Compound, Case, Theory, Remark, Result
free-standing (010) slab of polar orthorhombic (Pca21) Hf0.5Zr0.5O2 with 4 cation layers, "polarization along the c axis, alternating Hf/Zr layers, coverage of 2 H2O per 27 Å² on each surface", HSE06 on r²SCAN+rVV10 geometries, this method missed its lab check; sensitive to the arrangement of H; the k-mesh can miss a band edge, ionization energy from the bulk VBM averaged over both surfaces 7.79 eV
free-standing (010) slab of polar orthorhombic (Pca21) ZrO2 with 6 cation layers, "polar c axis, coverage of 1 HCl per 27 Å² on each face", HSE06 on r²SCAN+rVV10 geometries, not checked against measurements; sensitive to the arrangement of H; the k-mesh can miss a band edge, IP (average of both sides) 8.47 eV; χ (mean of both faces) 3.57 eV; computed Eg (counting any surface states) 4.90 eV
unsupported 8-cation-layer HfO2 (100) slab cleaved from the tetragonal P42/nmc phase, "hkl in the 3.6 × 3.6 × 5.2 Å cell setting, 1 HCl/37 Å² adsorbed on each face", one-shot HSE06 on r²SCAN+rVV10 orbitals and geometries, not checked against measurements; sensitive to the arrangement of H; the k-mesh can miss a band edge, IP (average of both sides) 8.73 eV; χ (mean of both faces) 2.72 eV; computed Eg (counting any surface states) 6.02 eV